Q: What does PET-OMat-S (machine-learned potential) give for Hf<sub>2</sub>PtS<sub>2</sub>Te<sub>3</sub>Se [Cm, monoclinic] (remark: doubtful: it includes the strain energy of another functional's geometry)?
A: The mixing energy relative to Hf<sub>2</sub>PtS<sub>2</sub>Se<sub>4</sub> and Hf<sub>2</sub>PtS<sub>2</sub>Te<sub>4</sub> in the Cm structure is 37.99 meV per atom.